Calculated properties

wurtzite GaN in P6₃mc, no. 186, Ga-on-N antisite (Ga_{N}), charge -1, spin 1/2, about Cs symmetry, nucleus: Ga with 3 N at 1.97 to 1.98 Å and 1 Ga at 2.20 Å, 2.2 Å from the atom with the most spin | PBEsol on HSE06 geometries (remark: the isotropic part lacks core polarization) | Fermi contact term for ⁶⁹Ga -20.0 MHz | anisotropic part (A∥ − a_iso)/2 of the ⁶⁹Ga hyperfine interaction 4.84 MHz